## Zr5N2 (P-1), substitutional titanium impurity at the zirconium site (TiZr) (site 2 of 3), 1-in-20 replacement
DFT (PBEsol) results
substitution energy: 0.1 eV

## Pt2NiCu5 (R3m), (11-20) face, 5.3 Å thick film
optB88-vdW results
DOS within ~0.2 eV of EF: 0.770 states/eV per atom
spin polarisation in the vicinity of the Fermi level: -54.97 %
largest single-site spin moment (m_max): 0.738 μB

## Ga7AlP3As5 (Cm), substitutional bismuth impurity at the arsenic site (BiAs) (site 4 of 5), 1-in-10 replacement
TM results
remark: doubtful: it includes the strain energy of another functional's geometry
substitution energy: 1.4 eV

## YCu2Sb2S2O4 (I4/mmm), neutral antimony-site vacancy (VSb), 44-atom cell, chemical potentials of the pure elements
r²SCAN+D3(BJ) results
formation energy: 2.9 eV

## SrInN (P4/nmm)
DFT (PBEsol) results
remark: without LO-TO splitting
highest-frequency Γ mode without LO–TO splitting: 600 cm^-1

## La6Te3SeS2 (C2/m), (010) face, 12.9 Å thick film
r2SCAN meta-GGA results
DOS within ~0.2 eV of EF: 0.569 states/eV per atom

## VMo3Ge8 (Immm)
DFT (PBEsol) results
ΔEf: -0.3 eV per atom

## MgZn5B2N6 (I4/mmm)
DFT (PBEsol) results
reflectance (589 nm): 19.00 %
optical constant n at 589 nm: 2.538
extinction coefficient κ (λ = 589 nm): 0.128
optical constant n at 193 nm: 2.478
extinction coefficient κ (λ = 193 nm): 1.516

## Sn3Ge13 (Cm), Tl substituting for Sn (site 3 of 3), 1 in 6
HSE06 hybrid DFT results
remark: doubtful: it includes the strain energy of another functional's geometry
substitution energy: 1.1 eV

## Fe5Co2Ni (Pm), neutral Ni vacancy, 32-atom cell, from the pure elements
PET-OMat-S (machine-learned potential) results
formation energy: 1.8 eV

## Ge2SSe (Pmc2_1)
SCAN results
CBM effective mass: 0.24 mₑ

## Ba2V2O7 (C2/m), (110) surface, 12.3 Å film
DFT (PBEsol) results
E_vac − E_VBM: 5.7 eV

## Ba4Ir2O9 (P-3m1)
HSE06 hybrid DFT results
largest single-site spin moment (m_max): 1.174 μB

## Co4B3 (C2/c), neutral boron-site vacancy (VB) (10-fold site), 42-atom host supercell, B-rich regime
r2SCAN meta-GGA results
formation energy: 1.0 eV

## CoSe2 (P-3m1)
r²SCAN+rVV10 results
ΔEf: -0.3 eV per atom
expt.: CoSe2 (Pa-3): formation enthalpy -105.5 kJ/mol (298.15 K, selected mean of calorimetric and electrochemical cell values)

## RbKBa4Bi2O10 (C2/m)
PBEsol+D3(BJ) results
remark: doubtful
harmonic average of the effective mass of holes over crystal directions: 1.833 mₑ